According to r²SCAN, a neutral Cr vacancy in silver zinc chromium selenide (AgZnCr4Se8) (space group F-43m) (Cr-rich) has a defect formation energy without geometry optimisation of 4.39 eV and a net moment change of -5.6 Bohr magnetons. According to r²SCAN, a neutral O vacancy in AgGaO2 (silver gallium oxide) (space group Pna2_1) (4a position, fractional coordinates 0.12, 0.17, 0.43, oxygen-rich environment) has a defect formation energy without geometry optimisation of 3.96 eV and a net moment change of 0.0 Bohr magnetons. At the r²SCAN+rVV10 level, a neutral S vacancy in Rb3Ti3P7S25 (space group P6_3) (2b site (1/3, 2/3, 0.79), S-rich conditions) shows a defect formation energy without geometry optimisation of 0.94 eV and a net moment change of 0.0 Bohr magnetons. According to r²SCAN, a neutral W vacancy in TaWMn4 (space group P-3m1) (W-rich) (remark: ends as Mn on W's site beside a vacancy of Mn) has a defect formation energy without geometry optimisation of 3.57 eV and a net moment change of 0.3 Bohr magnetons. At the r²SCAN level, a neutral Sr vacancy in strontium iridium oxide (Sr4IrO6) (space group R-3c) (6a position, fractional coordinates 0, 0, 0.25, strontium-rich environment) shows a defect formation energy without geometry optimisation of 5.80 eV and a net moment change of 2 Bohr magnetons. According to r²SCAN+rVV10, a neutral Te vacancy in NbNiTe5 (space group Cmcm) (site 8f at 0 0.4 0.07, Te-rich) has a defect formation energy without geometry optimisation of 1.96 eV and a net moment change of 0.0 Bohr magnetons. According to r²SCAN, a neutral Ni vacancy in CuAl2-type Ta2Ni (space group I4/mcm) (Ni-rich) has a defect formation energy without geometry optimisation of 2.97 eV and a net moment change of 0.0 Bohr magnetons. At the r²SCAN level, a neutral F vacancy in BaMnAsF (space group P4/nmm) (F-rich) shows a defect formation energy without geometry optimisation of 6.52 eV and a net moment change of 1 Bohr magnetons.